DFT-LDA gives Pt4Pd4Zn [I4/mmm] (remark: doubtful: it includes the strain energy of another functional's geometry) a formation energy per atom of -0.14 eV/atom. DFT-LDA gives a sheet of TaMoS3Te [P2/m] (1 layer) (remark: doubtful: it includes the strain energy of another functional's geometry) a formation energy per atom of -0.86 eV/atom. DFT (r2SCAN) gives RhNi3Pt [Cm] a formation energy per atom of -0.05 eV/atom. hybrid DFT (HSE06) gives SrMg2Rh2 [P4/mbm] (remark: doubtful: it includes the strain energy of another functional's geometry) a formation energy per atom of -0.40 eV/atom. DFT (r2SCAN) predicts that MgAlGaSnAs4 [I-4] has a formation energy per atom of -0.46 eV/atom. PET-MAD-S 1.6 (machine-learned potential) predicts that Pd8Al2Sb [C2/m] has a formation energy per atom of -0.61 eV/atom. SG4 gives Ir3CuZn4 [I4/mmm] (remark: doubtful: it includes the strain energy of another functional's geometry) a formation energy per atom of -0.14 eV/atom. DFT-LDA gives Sc2Ir6B [Fm-3m] (remark: doubtful: it includes the strain energy of another functional's geometry) a formation energy per atom of -0.76 eV/atom.